crystal; space group; system; theory; density of states N(E) averaged over approximately EF ± 0.4 eV [states/eV per atom]
TaW2Mo4; I4mm, #107; neutral antisite W on the Ta sublattice, calculated in a cell of 35 atoms; r2SCAN+SOC; 0.447
Zr2Ir3PtSi4; P-4m2, #115; neutral Zr self-interstitial, calculated in a cell of 30 atoms; r2SCAN+D3(BJ)-ATM; 0.358
Mo6PtNi; P4/mmm, #123; -; HSE03; 0.718
In5GaS8; I-4, #82; neutral S vacancy (next to 1 Ga and 3 In), calculated in a cell of 28 atoms; HSE; 0.126